{"compound": "K2Se", "space_group": "I4/mmm, No. 139", "system": "phosphorus incorporated on the selenium sublattice, +1.5% biaxial strain in the (001) plane, 1/8 doping", "method": "GGA-PBEsol", "total magnetic moment per cell [Bohr magnetons]": 1, "highest spin moment of any atom [Bohr magnetons]": 0.313}